Calculated properties

With ωB97M-V//r2SCAN+rVV10 with a CCSD(T) cluster correction, we obtain for the reaction O-SiH2(NHtBu)* + H2O + H2O → O-SiH2(OH)* + tBuNH2 + H2O (co-reactant's ligand exchange; following O-H* + SiH2(NHtBu)2 → O-SiH2(NHtBu)* + tBuNH2; the grafted Si is bonded to one O of the surface) on low-cristobalite SiO2(101) with 4.9 single silanol groups per square nanometre (A = 1.63 nm² per surface cell) (remark: r2SCAN+rVV10 missed its lab check on barriers; a higher saddle may lie on the way; a lower path may exist) an energy barrier measured from the adsorbed state of 0.98 eV, an E_TS relative to separated reactants of -0.14 eV, an energy barrier of the reverse surface reaction, from adsorbed products of 1.09 eV and a max(E_j − E_i) over all states i and later states j of the reaction path, including the desorbed state of 1.13 eV.